Calculated properties

Task: estimate the DFT (PBEsol) result for Fe2IrRh3Pt3 (space group Cm) (+0.5% biaxial strain in the (010) plane) (remark: not the ground state).
Answer: volume per atom 13.8 Å3/atom

Q: What does vdW-DF-C09 give for Al2RuTi (space group F-43m) ((111)-plane biaxial strain: +2.25%, cell clamped out of plane)?
A: The conduction-band effective mass is 0.39 mₑ.

Task: estimate the DFT (PBEsol) result for BaNiO2 (space group Cmcm) (+2.4% biaxial strain in the (100) plane) (remark: doubtful).
Answer: m_h* (harmonic average over directions) 1.344 mₑ

Q: What does DFT (PBEsol) give for NpCs2Cl6 (space group Fm-3m)?
A: The B_0 is 10 GPa.

Task: estimate the PET-OMAD-S (machine-learned potential) result for filled skutterudite Os4LaAs12.
Answer: volume per atom 18.3 Å3/atom

Task: estimate the GAM result for HfSiO4 (space group I41/amd) (+1% uniaxial strain along [001]) (remark: doubtful).
Answer: conduction-band effective mass 3.68 mₑ

Task: estimate the GW (G0W0 from r²SCAN) result for Li8TeSe3O16 (space group P2).
Answer: E_onset (α = 10 μm⁻¹) 5.861 eV, R at 589 nm 7.669 %, refractive index at 589 nm 1.766, extinction coefficient κ (λ = 589 nm) 0.000, refractive index at 193 nm 1.994 and extinction coefficient κ (λ = 193 nm) 0.591

Task: estimate the r2SCAN meta-GGA result for NbTa4CrB6 (space group P2/m) (in the CrTa4NbC6 lattice).
Answer: density of states within about 0.4 eV of the Fermi energy 0.253 states/eV per atom, Hill-averaged shear modulus G_H 194.7 GPa, Hill-averaged Young's modulus 486.3 GPa, Poisson's ratio ν_H in the Hill approximation 0.249, aggregate compressional wave velocity V_P 7.006 km/s and isotropic aggregate V_S 4.053 km/s

Q: What does r2SCAN meta-GGA give for AlIn2TiO6 (space group R3)?
A: The density of states within about 0.2 eV of the Fermi energy is 0.435 states/eV per atom, the spin polarization near the Fermi level is 94.40 % and the maximum local spin moment is 0.783 Bohr magnetons.

Q: What does MACE-MPA-0 (machine-learned potential) give for PtCo4Ni (space group P3m1)?
A: The Hill-averaged shear modulus G_H is 93.52 GPa, the Hill-averaged Young's modulus is 243.7 GPa, the elastic stiffness c11 is 358.8 GPa, the elastic stiffness c12 is 153.7 GPa, the elastic stiffness c13 is 117.5 GPa and the elastic stiffness c33 is 362.6 GPa.

Q: What does r2SCAN meta-GGA give for Mg3Cd2S3Se2 (space group Imm2) (-0.8% isotropic strain within the (010) plane)?
A: The conduction-band effective mass is 0.22 mₑ.

Q: What does MACE-MPA-0 (machine-learned potential) give for InCuNi4 (space group F-43m) (remark: without LO-TO splitting)?
A: The ω_max(Γ) is 346 cm^-1.

Q: What does r2SCAN meta-GGA give for Ni3Mo (space group Pmmn)?
A: The density of states within about 0.2 eV of the Fermi energy is 0.728 states/eV per atom.

Q: What does DFT (PBEsol) give for Na2MgI4 (space group Cmmm)?
A: The lowest zone-center optical phonon frequency (negative if imaginary) is 44.99 cm^-1.

Q: What does DFT (PBEsol) give for Mo2RuCo5 (space group Amm2)?
A: The computed bandgap energy is 0.00 eV.

Q: What does r2SCAN meta-GGA give for ZnPbSe2 (space group P4/mmm)?
A: The density of states within about 0.2 eV of the Fermi energy is 0.189 states/eV per atom and the avg. Fermi velocity v_F is 7.292 10⁵ m/s.

Task: estimate the evGW0@r²SCAN result for ZnMg2Se2Te (space group I-4m2).
Answer: computed E_g^dir 3.443 eV

Task: estimate the r2SCAN meta-GGA result for Mg2SrUO6 (space group R-3).
Answer: formation energy -3.11 eV atom⁻¹

Task: estimate the r2SCAN meta-GGA result for PdCoSrO6 (space group P-31m) (+2% uniaxial deformation along [0001]) (remark: doubtful).
Answer: net magnetization 0.12 Bohr magnetons per atom

Q: What does DFT (PBEsol) give for Ge2Sb2Se5 (space group Cm) (+0.5% uniaxial strain along [100])?
A: The volume per atom is 25.1 Å3/atom.

Q: What does PET-OMAD-S (machine-learned potential) give for TaTi4C5 (space group I4/m) (in the Zr4TaC5 lattice)?
A: The Hill-averaged shear modulus G_H is 100.8 GPa, the Hill-averaged Young's modulus is 235.7 GPa, the elastic stiffness c11 is 234.9 GPa, the elastic stiffness c12 is 49.99 GPa, the elastic stiffness c13 is 68.05 GPa and the elastic stiffness c33 is 227.4 GPa.

Task: estimate the HSE06 hybrid DFT result for Fe5Co2Ni5 (space group C2/m) (+1.12% shear strain between [010] and [001]).
Answer: computed bandgap energy 0.00 eV

Q: What does r²SCAN+D3(BJ) give for ZrTi4Se10 (space group P-3m1) (shear strain of +1.5% between the [1-100] and [11-20] directions)?
A: The density of states within about 0.4 eV of the Fermi energy is 0.280 states/eV per atom, the strain energy E_s is 0.692 meV per atom and the τ_shear is 0.675 GPa.

Q: What does RS-DDH give for C11H8BrN3O (space group P-1) (external pressure of 4 GPa)?
A: The computed E_g^dir is 3.926 eV.